DFT results

[GGA-PBEsol] La3Al3N2O6 [#8], uniaxial strain ε = +1.2% along [001]: theoretical band gap = 2.38 eV